Computed values

[PBEsol] BaSi (Cmcm) (remark: without LO-TO splitting): top optical phonon = 349 cm-1
[vdW-DF-cx] thiospinel FeCr₂S₄: net moment = 0.29 μB/atom; vs measured: saturation moment per atom 0.214 μB (spinel)